DFT results

GdFe3(BO3)4 [R32] / B3LYP (remark: in its own antiferromagnetic order) / total magnetic moment per atom: 0.00 μB/atom
cubic niobium carbide / rVV10 / total magnetic moment per atom: 0.00 μB/atom
Nd3Te4 [I-43d] / BLYP (remark: 4f moments left out) / total magnetic moment per atom: 0.00 μB/atom
schafarzikite (FeSb2O4) / PBE+D3 (remark: D3 may have made this false; in its own antiferromagnetic order) / total magnetic moment per atom: 0.00 μB/atom